| compound | symmetry | system | method | remark | result |
|---|---|---|---|---|---|
| CuPt6Co5 | - | thin (010)-oriented layer, ~11 Å slab cut parallel to the {110} planes of the tetragonal parent structure | HSE06 | doubtful: the cells may be in different spin or electronic states, so their differences needn't come from the stated change | net spin moment 1.1 Bohr magnetons per atom |
| GaGeSb | #164 | As_Ge defect, 1 of 8 replaced | LDA | doubtful: it includes the strain energy of another functional's geometry | substitutional energy 0.4 eV |
| ScHfAg | Pnma | (001) surface, 6.0 Å film | r²SCAN+SOC | - | surface formation energy 2.2 J m⁻² |
| Sn2Ir2Zn(0001) surface | #164 | slab thickness = 11.0 Å | r²SCAN+rVV10 | - | vacuum work function 4.4 eV |
| manganese diantimonide (MnSb2) | #205 | (111) slab, slab thickness = 3.7 Å | PBEsol | doubtful | vacuum work function 4.4 eV |
| iridium(IV) oxide (IrO2) | #205 | H_O defect, with 6.25% hydrogen | vdW-DF2 | - | density of states N(E) averaged over approximately EF ± 0.4 eV 0.596 states/eV per atom |
| Ru6V5Si | #65 | - | MACE-MPA-0 (machine-learned potential) | - | bulk modulus B0 240 GPa |
| Rh5Ta4 | #139 | - | PET-OMat-S (machine-learned potential) | - | volume 16 A^3/atom |
| FeCo2Pt5Ni2 | P2/m | (110) surface, 9.2 Å film | PBEsol | - | surface formation energy 2.4 J m⁻² |
| AlMo4Nb5(110) surface | #123 | slab thickness = 9.1 Å | HSE03 | - | density of states N(E) averaged over approximately EF ± 0.2 eV 0.679 states/eV per atom |
| Ni2La3Si3(010) surface | #63 | slab thickness = 10.9 Å | HSE06 | doubtful: it includes the strain energy of another functional's geometry | surface formation energy 0.9 J m⁻² |
| SnAuNiSb(11-20) surface | #156 | slab thickness = 4.1 Å | HSE06 | - | calculated electronic band gap 0.0 eV |